ErGaNi [Pnma, No. 62], (101) slab, Er-terminated, with ErNi beneath / r2SCAN / mean in-plane tensile surface stress 0.6 N/m
BeP$_2$Sn [I-42d, No. 122], O substitutional on P, in the growth limit that most favours this defect / r²SCAN with HSE06 band edges (remark: further charges may be stable) / formation energy in the +1 charge state with the Fermi level at the valence band maximum 2.90 eV / formation energy in the 0 charge state with the Fermi level at the valence band maximum 3.63 eV / formation energy in the -1 charge state with the Fermi level at the valence band maximum 4.13 eV